Computed values

magnesium platinum antimonide Mg₂Pt₅Sb [Pbam], neutral Pt vacancy defect (site 2 of 3), relative to the pure elements, supercell of 32 atoms by PBEsol → defect formation energy 1.1 eV
Mg-Sn compound MgSn₅ [P-62m], neutral Sn antisite on the Mg site, Mg-rich limit, 36-atom supercell by SevenNet-0 (machine-learned potential) → defect formation energy 0.1 eV